First-principles data

PbIn2Te4 (Cccm), (001) surface by r²SCAN+rVV10 => surface energy γ 0.3 J/m2
Sc4GaS3 (P63/mmc), (10-13) surface by DFT (r2SCAN) => surface energy γ 1.0 J/m2
monoclinic Sc$_{5}$Ge$_{2}$ (100) surface (C2/c, #15) by DFT (r2SCAN) => surface energy γ 1.4 J/m2
orthorhombic BiGaO$_{3}$ (012) surface (Pcca, #54) by DFT (r2SCAN) => surface energy γ 0.7 J/m2
monoclinic Cu$_{2}$MgSiSe$_{2}$S$_{2}$ (100) surface (C2, #5) by r²SCAN+rVV10 => surface energy γ 0.5 J/m2
kotulskite (PdTe) (P6$_{3}$/mmc, #194), (10$\bar{1}$1) face by DFT (r2SCAN) => surface energy γ 0.4 J/m2
tetragonal BaAgSeF (112) surface (P4/nmm, #129) by r²SCAN+rVV10 => surface energy γ 0.7 J/m2
monoclinic Ba$_{2}$Tm$_{2}$Zn$_{8}$O$_{13}$ (001) surface (Cm, #8) by DFT (r2SCAN) (remark: may be polar) => surface energy γ 0.8 J/m2
orthorhombic Na$_{2}$AgP (310) surface (Cmcm, #63) by r²SCAN+rVV10 => surface energy γ 0.7 J/m2
orthorhombic Ti$_{2}$Ni$_{3}$P$_{3}$ (103) surface (Pnma, #62), no spin by DFT (r2SCAN) => surface energy γ 1.6 J/m2
MgCd3Se4 (I-42m), (110) surface by r²SCAN+rVV10 => surface energy γ 0.5 J/m2
dhcp Pr (P63/mmc), (10-10) surface by DFT (r2SCAN) => surface energy γ 0.9 J/m2
monoclinic AgMg$_{2}$InSe$_{4}$ (11$\bar{1}$) surface (Cm, #8) by DFT (r2SCAN) => surface energy γ 0.4 J/m2
SnTaS2 (P63/mmc), (0001) surface by DFT (PBEsol) => surface energy γ 0.4 J/m2
monoclinic Fe$_{3}$Se$_{4}$S$_{2}$ (001) surface (Pm, #6), no spin by DFT (r2SCAN) (remark: may be polar) => surface energy γ 1.2 J/m2
CdSiN2 (Pna21), (210) surface by DFT (r2SCAN) (remark: may be polar) => surface energy γ 1.9 J/m2